Task: estimate the r2SCAN+rVV10 result for the etch step (*CH2)(*O)2SiF + CH3F(g) → (*O)2SiF2 + *CH2(CH3) (CH3F breaking the Si-C back bond; CH2 in place of one of the site's O neighbours) on hydroxylated α-cristobalite SiO₂(101) with 4.9 single silanols per nm² (A = 1.63 nm² per surface cell).
Answer: silicon-fluorine distance in the transition-state geometry, for the bond that forms 1.82 Å, C-C distance at the transition state (a bond that the reaction forms) 2.75 Å, interatomic F-C distance in the activated complex (bond cleaved by the reaction) 2.15 Å, interatomic Si-C distance in the activated complex (bond cleaved by the reaction) 1.89 Å and lower bound for the TS imaginary mode (magnitude) 478 cm^-1